Computed values

| formula | symmetry | case | method | remark | result | observed |
|---|---|---|---|---|---|---|
| Nd2ZnPtO6 | P21/c, No. 14 | - | derived from a search for surface states (r²SCAN) | may differ on a face or cut of like energy; 4f levels left out | semi-local surface gap normalised to the bulk value, Eg,surf/Eg,bulk 87 % | - |
| rhombohedral bismuth triselenide | R-3m, No. 166 | - | rev-vdW-DF2 | - | net magnetization 0.00 μB per atom | - |
| CsBaFe4As4 | Cmmm, No. 65 | (010) surface | DFT-r2SCAN | on (010), with the saddle 0.30 eV below the gas | activation barrier Ea for dissociative adsorption of H2O(g) calculated with the r2SCAN functional 0.00 eV | - |
| Ba2CuS3 | Immm | - | DFT-r2SCAN | - | shear modulus μ 27 GPa; modulus of elasticity 68 GPa | - |
| Sc4ZrN5 | Immm, No. 71 | interstitial Ni atom | DFT-r2SCAN | - | binding energy Eb of one inserted Ni atom -5.29 eV; volume change on inserting one Ni atom 15.2 Å3; change in total magnetic moment of the cell on adding one Ni atom 0.00 μB | - |
| MgIn2GeN4 | Pc | (210) surface | DFT-r2SCAN | - | surface energy per unit area 1.64 J/m² | - |
| Y15MoO18(O2)7 | Cm, No. 8 | - | DFT-r2SCAN | - | V/N 12.8 A^3/atom | - |
| AgMg2AlTe4 | I-42m | - | HSE06+D3 | - | V/N 30.6 A^3/atom | - |
| zinc blende platinum mononitride | - | - | DFT-r2SCAN | - | net magnetization 0.00 μB per atom | - |
| PbNi(BO3)2 | R-3, No. 148 | - | r²SCAN+U+rVV10 | - | computed Eg^dir 2.29 eV; computed energy gap including spin-orbit interaction 1.96 eV | - |
| K2PbTe2 | Cmc21, No. 36 | start: r²SCAN | G₀W₀@r²SCAN | - | min. Eg^dir (G0W0, r2SCAN start) 2.03 eV; r2SCAN-based G0W0 direct–fundamental gap difference 0.14 eV | - |
| Sc3TeS | P21/m | (10-2) surface | DFT-r2SCAN | - | surface energy per unit area 0.93 J/m² | - |
| SrNi2Pt3 | P6/mmm, No. 191 | - | DFT-r2SCAN | - | net magnetization 0.00 μB per atom | - |
| Hf3Zn3N | Fd-3m, No. 227 | (111) surface | r²SCAN+rVV10 | - | surface energy per unit area 2.17 J/m² | - |
| SrPdCd2 | Cmcm | - | DFT-r2SCAN | - | net magnetization 0.00 μB per atom | - |
| protactinium metal | I4/mmm, No. 139 | (110) surface | DFT-r2SCAN | - | workfunction 3.54 eV | - |
| cubic gallium(III) arsenide | - | - | DFT-HSE06 | - | net magnetization 0.00 μB per atom | - |
| magnesium disulfate | P-1, No. 2 | - | r²SCAN+U, scaled to measurement | - | Mn²⁺ emission energy (r2SCAN+U) 2.01 eV | - |
| BaAl2Ge2 | Pnma, No. 62 | - | r²SCAN+rVV10 | - | shear modulus μ 40 GPa; modulus of elasticity 97 GPa | - |
| Fe4Ni | R-3m, No. 166 | - | DFT-r2SCAN | - | net magnetization 2.42 μB per atom | Fe0.8Ni0.2 (alloy): saturation moment per atom 2.22 μB |
| AgCd2AlTe4 | I-42m | interstitial H | the study of a defect in DD-RSH-CAM (with r²SCAN+rVV10's lattice and size correction) | - | DD-RSH-CAM donor transition level below the conduction band minimum 1.01 eV; DD-RSH-CAM acceptor transition level of the defect relative to the valence band maximum 1.25 eV; deepest defect level from the nearest band edge (DD-RSH-CAM) 1.01 eV; DD-RSH-CAM formation energy of H_i⁺ at the VBM referenced to H2 gas 0.79 eV | - |
| Li6Zn3(BO3)4 | P-1, No. 2 | - | DFT-r2SCAN | may include the filling of a band | voltage to remove the most loosely bound lithium atom 4.66 V; binding energy of the most weakly bound Li atom 4.66 eV | - |
| Ni5Si | Cmmm, No. 65 | - | DFT-r2SCAN | - | shear modulus μ 99 GPa; modulus of elasticity 259 GPa | - |
| In32P31O | P-43m, No. 215 | - | r²SCAN+rVV10 | - | V/N 25.2 A^3/atom | - |